Compound	Space group	System	Theory	Remark	Result	measured
ZrBi$_2$SrO$_6$	R3	at 2 GPa	r²SCAN	without LO-TO splitting	top optical phonon 626 cm⁻¹	-
AlBN$_2$	R3m	at 15 GPa	GGA-PBEsol	-	calculated band gap 2.7 eV	-
L21 SnRu$_2$Zr	-	-	PBEsol+DMFT	-	largest lasting moment of a d shell in the paramagnet 0.065 μB; largest instantaneous moment of a d shell 1.439 μB	-
K$_3$H$_2$Br	P$\bar{3}$m1	-	rSCAN	-	energy of formation -0.8 eV per atom	-
TiHgCu$_2$SSe$_3$	Cm	-	PET-MAD-S 1.6 (machine-learned potential)	without LO-TO splitting	top optical phonon 388 cm⁻¹	-
OsIr3	Cmmm	-	BEEF-vdW	-	volume 15 Å³ per atom	-
Al$_3$NPAs	Imm2	-	PET-MAD-S 1.6 (machine-learned potential)	-	energy of formation -0.7 eV per atom	-
CO	Pnma	-	rVV10	-	lowest optical phonon at the zone centre (negative if imaginary) 40.16 cm⁻¹	-
Au$_3$N	Pm$\bar{3}$m	-	GGA-PBEsol	-	volume 19 Å³ per atom	-
Pd$_5$FeV$_2$	I4/mmm	-	GGA-PBEsol	-	lowest optical phonon at the zone centre (negative if imaginary) 105.4 cm⁻¹	-
ordered Si$_{0.5}$Ge$_{0.125}$Sn$_{0.375}$	Pmm2	-	PET-OMAD-S (machine-learned potential)	-	lowest optical phonon at the zone centre (negative if imaginary) 54.89 cm⁻¹	-
AuNaF$_6$	R$\bar{3}$	-	vdW-DF-C09	-	energy of formation -1.5 eV per atom	-
KLiTa2O6	Pmm2	-	HSE	-	energy of formation -2.8 eV per atom	-
orthorhombic CuGeO$_3$	-	+0.5% biaxial strain in the (001) plane	HSE06+D3(BJ)	not the ground state	lowest optical phonon at the zone centre (negative if imaginary) 53.21 cm⁻¹	-
MgGeS$_3$	R$\bar{3}$	-	TASK	-	mean electron mass 0.58 electron masses	-
GaTlSSe	R3m	-	MACE-MPA-0+D3(BJ) (machine-learned potential)	without LO-TO splitting	top optical phonon 291 cm⁻¹	-
Sn$_2$Zn$_2$Se$_3$Te	Cm	-	AM05	-	hole mass (harmonic mean over directions) 0.246 m_e	-
Al$_2$PtV	P4/mmm	-	DFT-LDA	-	volume 14 Å³ per atom	-
ordered NiAl$_{0.5}$Ga$_{0.5}$	P4/mmm	-	r²SCAN	-	energy of formation -0.5 eV per atom	-
AuPS2	Cm	-	OFR2	-	hole mass (harmonic mean over directions) 0.850 m_e	-
AlCuRu$_2$	P4mm	-	GGA-PBEsol	-	lowest optical phonon at the zone centre (negative if imaginary) 158.7 cm⁻¹; resistivity from phonons at 300 K (in the basal plane) 34.90 μΩ cm; resistivity from phonons at 300 K (along c) 61.90 μΩ cm; electron-phonon coupling constant λ 0.337; electrons' mean free path at 300 K 7.119 nm	-
Al$_3$InN$_2$As$_2$	P3m1	+1% biaxial strain in the (11-20) plane	PBEsol+D3(BJ)+SOC	-	density of states within about 0.2 eV of the Fermi level 0.094 states/eV per atom	-
ordered In$_{0.4}$Al$_{0.6}$As	I$\bar{4}$m2	-	PET-OMAD-S (machine-learned potential)	-	volume 25 Å³ per atom	-
tausonite (TiSrO$_3$)	-	+3.38% shear strain between [110] and [001]	r²SCAN	-	lowest optical phonon at the zone centre (negative if imaginary) -112.3 cm⁻¹; mean electronic relative permittivity 5.648; long-wavelength refractive index (mean over directions) 2.377	unstrained TiSrO3 (Pm-3m): electronic permittivity = 6.1 (from refractive index squared); unstrained TiSrO3 (cubic, Pm-3m): refractive index = 2.41 (mean index)
ScAsO$_4$	Cmmm	-	HSEsol	-	calculated smallest direct gap 2.544 eV	-
monoclinic Cs4TeSeS4	No. 8	-	r²SCAN	-	energy of formation -1.0 eV per atom	-
AuLaO$_3$	Ama2	-	revPBE0	-	bulk modulus 110 GPa	-
TlSnBr3	R3c	-	PET-OMat-S (machine-learned potential)	-	volume 40 Å³ per atom	-
cubic antiperovskite Sr$_3$SiO	Pm$\bar{3}$m	-	GGA-PBEsol	-	energy of formation -1.4 eV per atom	-
Al$_2$RhRu$_2$Ti	Cmmm	-	PET-OMAD-S (machine-learned potential)	-	lowest optical phonon at the zone centre (negative if imaginary) 135.8 cm⁻¹	-
Hf2S	P63/mmc	-0.75% biaxial strain in the (0001) plane	rSCAN	doubtful	density of states within about 0.2 eV of the Fermi level 0.449 states/eV per atom	-
Rh$_3$LuB$_2$	P6/mmm	-	r²SCAN	-	energy of formation -0.8 eV per atom	-